We ran PBEsol with ACBN0's U's on RbCuO2 in Cmcm and found that its calculated band gap by ACBN0 is 1.52 eV.